{"compound": "InSc2YAs", "space_group": "P4/mmm", "method": "BLYP", "lowest Γ-point phonon frequency excluding acoustic modes (imaginary reported as negative) [cm^-1]": -62.91}